crystal & case & functional & remark & log10(k$_{f}$/s⁻¹) at 200 °C & log10(k$_{f}$/s⁻¹) at 300 °C & log10(k$_{f}$/s⁻¹) at 400 °C & log₁₀ of the surface reaction probability per collision from the gas phase at 300 °C \\
\hline
decomposition of adsorbed SiCl$_{4}$ to adsorbed SiCl$_{3}$ and adsorbed Cl on silicon-terminated NiSi$_{2}$(111) with 15.6 preadsorbed silicon atoms per square nanometer & cell cross-section 1.15 nm^2 & harmonic transition-state theory on rev-vdW-DF2 & this method missed its lab check on clean surfaces' barriers; may be too fast, as any rise to the separated fragments isn't counted & 6.7 & 7.7 & 8.4 & -5.3 \\